Calculated properties

crystal & symmetry & method & result \\
\hline
BaPd4CuSb2 & R-3m & DFT (r2SCAN) & C_abs/V of a small sphere in water (400–700 nm) 26 μm²/μm³; C_abs/V of a small sphere in water (700–1350 nm) 5.9 μm²/μm³ \\
Tb₂OSeF₂ & P6₃/m & DFT (r2SCAN) & F 2p electron count per atom (filled states) 5.6; barycentre of the filled part of the F 2p band referenced to the valence band edge Ev -5.67 eV \\
LuOsH₅ & Cmcm & DFT (r2SCAN) & VB1–VB2 splitting 0.06 eV \\
Y4Rh3Au & P4/mmm & DFT (r2SCAN) & reflectivity for light of wavelength 450 nm 37 %; reflectivity for light of wavelength 550 nm 43 %; reflectivity for light of wavelength 633 nm 52 %; reflectivity for light of wavelength 650 nm 55 % \\
Ti₂Nb₂Co & I4/mmm & DFT (r2SCAN) & total magnetic moment per atom 0.0 Bohr magnetons per atom \\
Zr₂Ti₄Co₃N₃ & C2/c & DFT (r2SCAN) & ρλ along the worst axis 53.4 ×10⁻¹⁶ Ω m² \\
Sc5Mg2Pd2Au & P4/mbm & DFT (r2SCAN) & spectral position of the reflectivity minimum 740 nm; minimum reflectance of the dip 55 % \\
Na₄NpO₄ & C2/m & DFT (r2SCAN) & Np–O nearest-neighbor distance 2.19 Å; Na–O nearest-neighbor distance 2.30 Å \\
SnTe3O8 & Ia-3 & DFT (r2SCAN) & average Bader charge of Sn 2.67 e; average Bader charge of Te 2.45 e; average Bader charge of O -1.25 e \\
CsNa₂AuO₂ & Pnnm & hybrid DFT (HSE06) & calculated energy band gap 3.2 eV \\
Sc₂Co₃Si₅ & C2/c & DFT (r2SCAN) & calculated energy band gap 0.0 eV \\
Ni₂Cu & Immm & DFT (r2SCAN) & imaginary part of the interband dielectric function at 0.5 eV 62; imaginary part of the interband dielectric function at 0.75 eV 42; imaginary part of the interband dielectric function at 1 eV 33; imaginary part of the interband dielectric function at 1.25 eV 31; imaginary part of the interband dielectric function at 1.5 eV 27; imaginary part of the interband dielectric function at 2 eV 18 \\
Ti₂MnCo & P4/mmm & r2SCAN + SOC & μ_orb of Ti (spins ∥ c) -0.004 Bohr magnetons; μ_orb of Co (spins ∥ c) 0.033 Bohr magnetons; m_orb(Ti) for M ∥ a -0.005 Bohr magnetons; m_orb(Co) for M ∥ a 0.031 Bohr magnetons \\
Y₅S₇ & C2/m & DFT (r2SCAN) & incompressibility 82 GPa \\
Sr2GaSi & P21/m & DFT (r2SCAN) & Ga 4s electron count per atom (filled states) 1.4; occupied Ga 4s band centre relative to EF -5.82 eV; Ga 4p electron count per atom (filled states) 2.9; occupied Ga 4p band centre relative to EF -1.53 eV; Si 3p electron count per atom (filled states) 3.6; occupied Si 3p band centre relative to EF -1.77 eV \\
YSc₂RhAl₃Si₂ & Amm2 & DFT (r2SCAN) & density of states at the Fermi level 0.29 per eV per atom \\